{"compound": "(11-20)-oriented rhombohedral ordered Mg0.2Cd0.8Te surface", "space_group": "R3m", "system": "top layer MgCd4Te5, then MgCd4Te5", "method": "r2SCAN+rVV10", "outward relaxation of surface Mg atoms relative to the slab center [Å]": -0.58, "outward relaxation of surface Cd atoms relative to the slab center [Å]": -0.59}
{"compound": "(0001)-oriented hexagonal Bi2SrO6 surface", "space_group": "P6_3/mcm", "system": "top layer half a plane of Sr, then 3 O", "method": "r²SCAN", "outward relaxation of surface Sr atoms relative to the slab center [Å]": -0.56}
{"compound": "(100)-oriented monoclinic ordered Ta0.5Nb2.5C2 surface", "space_group": "C2/m", "system": "top layer Nb2C, then TaNbC2", "method": "r²SCAN", "outward relaxation of surface Nb atoms relative to the slab center [Å]": -0.10, "outward relaxation of surface C atoms relative to the slab center [Å]": 0.09}
{"compound": "(11-20)-oriented hexagonal AgCaSb surface", "space_group": "P6_3mc", "system": "top layer AgCaSb, then AgCaSb", "method": "r2SCAN+rVV10", "outward relaxation of surface Ag atoms relative to the slab center [Å]": 0.00, "outward relaxation of surface Sb atoms relative to the slab center [Å]": 0.18, "outward relaxation of surface Ca atoms relative to the slab center [Å]": -0.23}
{"compound": "(001)-oriented orthorhombic RhLa surface", "space_group": "Cmcm", "system": "top layer half a plane of RhLa, then RhLa", "method": "r²SCAN", "outward relaxation of surface La atoms relative to the slab center [Å]": -0.27, "outward relaxation of surface Rh atoms relative to the slab center [Å]": -0.42}
{"compound": "(100)-oriented tetragonal IrUSi3 surface", "space_group": "I4mm", "system": "top layer IrUSi3, then IrUSi3", "method": "r²SCAN", "outward relaxation of surface U atoms relative to the slab center [Å]": -0.21, "outward relaxation of surface Si atoms relative to the slab center [Å]": 0.09, "outward relaxation of surface Ir atoms relative to the slab center [Å]": -0.13}
{"compound": "(100)-oriented melilite-type CoBa2Si2O7 surface", "system": "top layer O, then Ba", "method": "r2SCAN+U", "outward relaxation of surface O atoms relative to the slab center [Å]": -0.07}
{"compound": "K2IrF6", "space_group": "P-3m1", "system": "(01-11) surface, ending in 2 F over F", "method": "r²SCAN", "outward relaxation of surface F atoms relative to the slab center [Å]": -0.01}
{"compound": "(0001)-oriented NiAs-type lanthanum monoiodide surface", "system": "top layer half a plane of I, then La", "method": "r2SCAN+rVV10", "outward relaxation of surface I atoms relative to the slab center [Å]": -0.01}
{"compound": "BaPtO3", "space_group": "P63mc", "system": "(10-10) surface, ending in Ba over O", "method": "r²SCAN", "outward relaxation of surface Ba atoms relative to the slab center [Å]": -0.27}
{"compound": "(010)-oriented kyanite-type Al2GeO5 surface", "system": "top layer Al2O4, then AlGe2O4", "method": "r²SCAN", "outward relaxation of surface O atoms relative to the slab center [Å]": 0.00, "outward relaxation of surface Al atoms relative to the slab center [Å]": -0.35}
{"compound": "(11-20)-oriented trigonal CoLaSeO6 surface", "space_group": "P312", "system": "top layer O, then O and O", "method": "r2SCAN+U", "outward relaxation of surface O atoms relative to the slab center [Å]": -0.31}
{"compound": "(0001)-oriented trigonal HgAs2 surface", "space_group": "P-3m1", "system": "top layer half a plane of Hg, then As", "method": "r2SCAN+rVV10", "outward relaxation of surface Hg atoms relative to the slab center [Å]": -0.12}
{"compound": "(321)-oriented B2 barium monotelluride surface", "system": "top layer BaTe, then BaTe", "method": "r2SCAN+rVV10", "outward relaxation of surface Te atoms relative to the slab center [Å]": 0.09, "outward relaxation of surface Ba atoms relative to the slab center [Å]": -0.10}
{"compound": "(10-10)-oriented rhombohedral Zr3O surface", "space_group": "R-3c", "system": "top layer Zr3O, then Zr3O", "method": "r²SCAN", "outward relaxation of surface O atoms relative to the slab center [Å]": -0.09}
{"compound": "(201)-oriented monoclinic Pd2BaSe4 surface", "space_group": "P2_1/m", "system": "top layer Se (out of BaPdSe), then 3 Se, BaPd (out of BaPdSe) and 2 Pd", "method": "r2SCAN+rVV10", "outward relaxation of surface Se atoms relative to the slab center [Å]": -0.64}
{"compound": "(100)-oriented delta-strontium metasilicate surface", "system": "top layer O, then O and Sr", "method": "r²SCAN", "outward relaxation of surface O atoms relative to the slab center [Å]": -0.13}
{"compound": "ramanite-(Rb) (RbB5O6(OH)4·2H2O)", "system": "(010) face, top layer H, then H", "method": "r2SCAN+rVV10", "outward relaxation of surface H atoms relative to the slab center [Å]": 0.07}
{"compound": "(001)-oriented tetragonal FeLaSi surface", "space_group": "P4/nmm", "system": "top layer La, then Si", "method": "r²SCAN", "outward relaxation of surface La atoms relative to the slab center [Å]": -0.07}
{"compound": "(021)-oriented orthorhombic Al2PdY surface", "space_group": "Cmcm", "system": "top layer Y, then Al", "method": "r²SCAN", "outward relaxation of surface Y atoms relative to the slab center [Å]": -0.07}
{"compound": "(100)-oriented orthorhombic AuCa3 surface", "space_group": "Pnma", "system": "top layer Ca, then Au", "method": "r²SCAN", "outward relaxation of surface Ca atoms relative to the slab center [Å]": -0.08}
{"compound": "(001)-oriented monoclinic In2BaP2 surface", "space_group": "P2_1/m", "system": "top layer Ba, then In", "method": "r2SCAN+rVV10", "outward relaxation of surface Ba atoms relative to the slab center [Å]": -0.14}
{"compound": "(01-18)-oriented rhombohedral Hf4C3N surface", "space_group": "R-3m", "system": "top layer Hf4C3N, then Hf4C3N", "method": "r²SCAN", "outward relaxation of surface C atoms relative to the slab center [Å]": 0.00, "outward relaxation of surface N atoms relative to the slab center [Å]": -0.07}
{"compound": "(0001)-oriented C40 Sn2Hf surface", "system": "top layer Sn2Hf, then Sn2Hf", "method": "r²SCAN", "outward relaxation of surface Hf atoms relative to the slab center [Å]": -0.14, "outward relaxation of surface Sn atoms relative to the slab center [Å]": 0.14}